Calculated properties

crystal, case, theory, remark, ¹⁷O principal hyperfine coupling constant (smallest in magnitude) [MHz], oxygen-17 hyperfine interaction tensor eigenvalue with the middle absolute value [MHz], ¹⁷O HFC principal value Aii (greatest in magnitude) [MHz], core spin-polarisation contribution to A_iso(¹⁷O) [MHz]
sapphire (Al2O3), "substitutional Rh impurity at the Al site, charge -3, spin 1/2, about C1 symmetry, nucleus: O with 4 Al at 1.85 to 2.00 Å, 2.97 Å from the atom with the most spin", DFT-HSE06, this charge is never the stable one, -13.9, -14.0, -21.4, 1.49